{"compound": "corundum-type V2O3", "method": "r2SCANh", "bulk modulus [GPa]": 227, "expt.": "bulk modulus = 175 GPa (karelianite, corundum type, 300 K)"}